Calculated properties

[HISS] Ti4WCo3 in P4/mmm, Zr substituting for Ti (next to 4 Co, 6 Ti and 4 W), 1 in 16: electronic DOS in a window of about ±0.4 eV centered on the Fermi energy = 0.567 states/eV per atom
[r2SCAN-L] Hf3CoPt2Ge3 in Amm2: electronic DOS in a window of about ±0.4 eV centered on the Fermi energy = 0.559 states/eV per atom
[rVV10] ordered SnS1.75Te0.25 in Pm, neutral tin vacancy (V_Sn) (site 4 of 4), 24-atom cell: electronic DOS in a window of about ±0.4 eV centered on the Fermi energy = 0.159 states/eV per atom
[DFT-PBEsol] TaNbMoRh in F-43m, substitutional gold impurity at the rhodium site (Au_Rh), 1 in 8: electronic DOS in a window of about ±0.4 eV centered on the Fermi energy = 0.883 states/eV per atom
[SG4] Ti3W3Al2C4 in P3m1, neutral tungsten vacancy (V_W) (site 2 of 3), 48-atom cell: electronic DOS in a window of about ±0.4 eV centered on the Fermi energy = 0.416 states/eV per atom
[DFT-PBEsol] fluorite-type PtAl2 in Fm-3m, Lu substituting for Pt, 1 in 16: electronic DOS in a window of about ±0.4 eV centered on the Fermi energy = 0.377 states/eV per atom
[r2SCAN+rVV10] Zr2Ti5NiSi8 in Pm, neutral Si vacancy (site 3 of 8), 32-atom cell: electronic DOS in a window of about ±0.4 eV centered on the Fermi energy = 0.554 states/eV per atom
[optB88-vdW] Ti6IrPd in Pm-3, substitutional copper impurity at the iridium site (Cu_Ir), 1 in 4: electronic DOS in a window of about ±0.4 eV centered on the Fermi energy = 1.369 states/eV per atom
[DFT-HSE06] CoAl5 in P-3m1, Pb substituting for Al (site 2 of 3), 1 in 20: electronic DOS in a window of about ±0.4 eV centered on the Fermi energy = 0.371 states/eV per atom
[SCAN+rVV10] HfZrIr6Ge8 in Cm: electronic DOS in a window of about ±0.4 eV centered on the Fermi energy = 0.432 states/eV per atom
[TASK] CoAg3Ti2Al2 in C222: electronic DOS in a window of about ±0.4 eV centered on the Fermi energy = 0.541 states/eV per atom
[DFT-PBEsol] HfMnPd6 in P4/mmm, substitutional platinum impurity at the palladium site (Pt_Pd) (next to 4 Hf and 8 Pd), 1 in 24: electronic DOS in a window of about ±0.4 eV centered on the Fermi energy = 0.704 states/eV per atom, spin polarization around the Fermi energy = 15.82 %, cell spin magnetic moment = 16.42 μB, maximum site-projected spin moment = 3.940 μB
[DFT-HSE06] FePt3 in P4/mmm, substitutional manganese impurity at the iron site (Mn_Fe), 1 in 8: electronic DOS in a window of about ±0.4 eV centered on the Fermi energy = 0.477 states/eV per atom, spin polarization around the Fermi energy = -3.52 %, cell spin magnetic moment = 2.113 μB, maximum site-projected spin moment = 4.448 μB
[HSE03] NaGe6 in Cmcm: electronic DOS in a window of about ±0.4 eV centered on the Fermi energy = 0.280 states/eV per atom
[DFT-r2SCAN] Ta2Mo in I4/mmm, neutral interstitial hydrogen (H_i), 27-atom cell: electronic DOS in a window of about ±0.4 eV centered on the Fermi energy = 0.835 states/eV per atom
[DFT-HSE06] CoTi2Si2 in P4/mbm, neutral Si vacancy, 30-atom cell: electronic DOS in a window of about ±0.4 eV centered on the Fermi energy = 0.343 states/eV per atom
[AM05] MgRh2Si in Fm-3m: electronic DOS in a window of about ±0.4 eV centered on the Fermi energy = 0.376 states/eV per atom
[r2SCAN+rVV10] Ag4Al3 in R3, neutral Ag-on-Al antisite, 28-atom cell: electronic DOS in a window of about ±0.4 eV centered on the Fermi energy = 0.258 states/eV per atom
[HSE03] Tl2CuNiF6 in P4/mmm, substitutional lead impurity at the thallium site (Pb_Tl), 1 in 6 (remark: not the ground state): electronic DOS in a window of about ±0.4 eV centered on the Fermi energy = 0.062 states/eV per atom, spin polarization around the Fermi energy = -100 %, cell spin magnetic moment = 8 μB, maximum site-projected spin moment = 1.804 μB
[DFT-r2SCAN] FePtPdNi5 in Pmmm, neutral Ni vacancy (next to 2 Fe, 8 Ni and 2 Pt), 32-atom cell: electronic DOS in a window of about ±0.4 eV centered on the Fermi energy = 0.894 states/eV per atom, spin polarization around the Fermi energy = -64.46 %, cell spin magnetic moment = 29.93 μB, maximum site-projected spin moment = 3.274 μB
[DFT-HSE06] Ba2Ir3O9 in I23: electronic DOS in a window of about ±0.4 eV centered on the Fermi energy = 0.334 states/eV per atom
[r2SCAN+D3(BJ)-ATM] Pt5S4Se3Te3 in P3m1, neutral selenium-on-platinum antisite defect (Se_Pt) (site 1 of 5), 45-atom cell (remark: doubtful: the average over energy may be far from the value at the Fermi level itself, and can even change the other way): electronic DOS in a window of about ±0.4 eV centered on the Fermi energy = 0.224 states/eV per atom
[DFT-r2SCAN] IrCo11 in P-6m2, substitutional rhodium impurity at the cobalt site (Rh_Co) (site 3 of 6), 3.03% Rh: electronic DOS in a window of about ±0.4 eV centered on the Fermi energy = 0.842 states/eV per atom, spin polarization around the Fermi energy = -59.22 %, cell spin magnetic moment = 58.15 μB, maximum site-projected spin moment = 1.885 μB
[vdW-DF-cx] Mg5Pd in P4/mmm: electronic DOS in a window of about ±0.4 eV centered on the Fermi energy = 0.364 states/eV per atom
[DFT-PBEsol] GdAg2 in I4/mmm, substitutional yttrium impurity at the gadolinium site (Y_Gd), 1 in 9: electronic DOS in a window of about ±0.4 eV centered on the Fermi energy = 1.037 states/eV per atom, spin polarization around the Fermi energy = -56.51 %, cell spin magnetic moment = 56.96 μB, maximum site-projected spin moment = 7.020 μB
[DFT-HSE06] L10 titanium monoaluminide, substitutional silver impurity at the aluminum site (Ag_Al), 1 in 16: electronic DOS in a window of about ±0.4 eV centered on the Fermi energy = 0.604 states/eV per atom
[DFT-HSE06] Hf2CoNi in P4/mmm, substitutional titanium impurity at the hafnium site (Ti_Hf), 1 in 16 (remark: doubtful: the cells may differ in a second way, such as a distortion that only some of them made, so their differences needn't come from the stated change): electronic DOS in a window of about ±0.4 eV centered on the Fermi energy = 0.588 states/eV per atom
[DFT-HSE06] BaCaCuO3 in P-1, Rb substituting for Ba, 1 in 6: electronic DOS in a window of about ±0.4 eV centered on the Fermi energy = 0.080 states/eV per atom
[DFT (LDA)] GaAlNAs in P2221, neutral Ga vacancy, 32-atom cell: electronic DOS in a window of about ±0.4 eV centered on the Fermi energy = 0.188 states/eV per atom
[r2SCAN+SOC] Ag2AuSn4 in C2/m: electronic DOS in a window of about ±0.4 eV centered on the Fermi energy = 0.382 states/eV per atom
[DFT-r2SCAN] MgSnIn4S8 in R3m, neutral sulfur vacancy (V_S) (next to 4 In), 28-atom cell (remark: doubtful: the average over energy may be far from the value at the Fermi level itself, and can even change the other way): electronic DOS in a window of about ±0.4 eV centered on the Fermi energy = 0.158 states/eV per atom
[r2SCAN+SOC] kotulskite (palladium monotelluride) (remark: doubtful): electronic DOS in a window of about ±0.4 eV centered on the Fermi energy = 0.445 states/eV per atom